Compound  Symmetry  Method  Adsorption energy of atomic hydrogen at the GGA-RPBE level [eV]  Adsorption energy of atomic nitrogen at the GGA-RPBE level [eV]  Hydrogen adsorption energy minus nitrogen adsorption energy calculated with the RPBE functional [eV]
(100)-oriented V6NiSi surface  #200  RPBE  -0.77  -2.48  1.71